| formula | space group | case | theory | remark | result |
|---|---|---|---|---|---|
| ordered NaBr0.25I0.75 | Pm-3m, no. 221 | S-for-I substitution, sublattice concentration 1/12 | r2SCAN meta-GGA | - | net spin moment of the cell 0.994 μB; largest spin moment on one atom 0.494 μB |
| HfTaCN(11-20) | P3m1, no. 156 | film thickness 4.6 Å | r2SCAN meta-GGA | - | density of states within about 0.2 eV of the Fermi level 0.694 states/eV per atom |
| Ta4VSi | Amm2, no. 38 | - | r2SCAN meta-GGA | - | formation energy -0.16 eV/atom |
| Mn2Fe5Co(1 0 0) | I4mm, no. 107 | film thickness 3.9 Å | DFT (PBEsol) | doubtful | surface energy 2.81 J/m2 |